First-principles data

* FeZnLuO4 in R3m, no. 160: r²SCAN magnetisation μ₀M with spins free to rotate 0.00 T, ΔE = E(FM) − E(lowest order, noncollinear included) 270 meV per magnetic atom
* gamma-Ni2SiO4: r2SCAN+U magnetisation μ₀M with spins free to rotate 0.00 T, ΔE = E(FM) − E(lowest order, noncollinear included) 3 meV per magnetic atom